DFT results

crystal	symmetry	method	remark	result	lab value
Rb₂Ga₂As₂O₇	P3̄m1, #164	r2SCAN	-	mn* parallel to the (001) plane 2.4 m₀; me* along c 1.1 m₀	-
TiPd14Sn	P4/mmm	r2SCAN	-	real part of the dielectric function at 633 nm -13; ε2 at 633 nm 25	-
NbFe₂Pt₉	P4/mmm, #123	r2SCAN	-	Fe spin moment magnitude (with SOC) 3.60 μB	-
brezinaite (Cr3S4)	C2/m	r2SCAN	-	⟨V_Bader⟩(Cr) 9.8 Å³; ⟨V_Bader⟩(S) 21.9 Å³	-
La₅AlSe₄	I4/m, #87	r²SCAN+rVV10	-	reflectance trough wavelength 400 nm; dip reflectivity R_dip 19 %	-
Ba₅Mg₁₉Si₁₂	P6̄2m, #189	r2SCAN	-	number of electrons in occupied 5p states per Ba atom 6.0; barycentre of the filled part of the Ba 5p band referenced to the Fermi energy -13.80 eV; number of electrons in occupied 3p states per Si atom 4.5; barycentre of the filled part of the Si 3p band referenced to the Fermi energy -2.13 eV	-
Ba₂Co(BO₃)₂	C2/m, #12	HSE06	-	calculated Eg 4.69 eV	-
Y8CN3S3	R-3m	r2SCAN	-	bulk modulus 112 GPa	-
CdMnO₃	R3̄, #148	r²SCAN+U	-	minimum manganese–oxygen bond distance d_min 1.91 Å; minimum cadmium–oxygen bond distance d_min 2.18 Å	-
SrAl₂Ge₂O₈	C2/c, #15	r2SCAN	-	⟨V_Bader⟩(Sr) 18.3 Å³; ⟨V_Bader⟩(Al) 3.6 Å³; ⟨V_Bader⟩(Ge) 8.0 Å³; ⟨V_Bader⟩(O) 18.3 Å³	-
C6H3N3O9	P21	r²SCAN+rVV10	-	formation energy per atom -0.38 eV atom⁻¹	-
HgIn₂SnI₄	C2/m, #12	r²SCAN+rVV10	-	minimum tin–iodine bond distance d_min 3.15 Å; minimum mercury–indium bond distance d_min 3.24 Å	-
cubic ZnIn2S4	Fd-3m	GW (G0W0@r²SCAN)	-	calculated smallest valence-to-conduction band separation at the same k-point 2.70 eV; quasiparticle renormalization factor Z at the VBM 0.76; spectral weight of the quasiparticle peak at the CBM 0.80; calculated E_gap with SO coupling 2.58 eV; calculated minimum direct band gap with spin-orbit coupling 2.69 eV	band gap 2.4 eV (spinel, 80 K, photoluminescence and resonant Raman); ZnIn2S4 (hexagonal, P63mc): optical gap 2.44 eV (powder, hydrothermal flower-like particles about 1 um across, approximate value, UV-vis diffuse reflectance)
BiHfTaO₆	P3̄1c, #163	r2SCAN	-	modulus of rigidity 69.7 GPa; modulus of elasticity in tension 181 GPa; Poisson ratio 0.30; crystal density 8.93 g/cm³; bulk modulus under hydrostatic loading 138 GPa; universal anisotropy index (5G_V/GR + KV/KR − 6) 0.65	-
C₁₈H₁₂Lu₂O₁₄	P1̄, #2	r²SCAN+rVV10	-	effective mass of holes at an angle of 7° to [111̄] 22 m₀; effective mass of holes at an angle of 5° to [11̄0] 29 m₀	-
B2 AuZn	-	r2SCAN	-	N(EF) including spin-orbit coupling 0.23 per eV per atom	-
CaSn₂N₂	R3̄m, #166	r²SCAN+rVV10	-	average Bader charge of Ca 1.45 e; average Bader charge of Sn 0.99 e; average Bader charge of N -1.71 e	-
CsDyS₂	P6₃/mmc, #194	r²SCAN+rVV10	-	electron effective mass m* 0.49 m₀	-
Cu₃Co₃Te₈	R3̄m, #166	r2SCAN	-	imaginary dielectric function ε2 (interband only) at 3 eV 9.6; imaginary dielectric function ε2 (interband only) at 5 eV 8.0	-
Ca₃Au₈Sb₃	C2/m, #12	r2SCAN	-	N(EF) including spin-orbit coupling 0.29 per eV per atom	-
MgZr₂Cu₂	P4₂/mnm, #136	r2SCAN	metallic, and in good metals electrons carry most of the heat	bulk/shear modulus ratio 2.64; longitudinal wave velocity 5.08 km/s; transverse acoustic velocity 2.55 km/s; Debye sound velocity vD 2.86 km/s; Debye temperature 325 K; κL,min 0.83 W/(m K)	-
PbPuCl₆	R3̄, #148	r²SCAN+rVV10 shifted to the HSE06 gap	-	calculated absorption threshold measured from the band-gap energy 0.24 eV; direct-transition absorption onset at α = 10 × 10⁴ cm⁻¹ 3.58 eV; direct contribution to the absorption coefficient at 589 nm 0.00 per μm; η_max of an ideal 0.5 μm thick solar cell (direct transitions only) 14.0 %	-
Ta₆CoAs₂	P6̄2m, #189	r2SCAN	-	CIELAB lightness L* 78; a* coordinate in CIELAB color space -1; CIE b* 3; C* 3	-
Au₃AsS₃	R3c, #161	r2SCAN	-	bulk modulus 35 GPa	-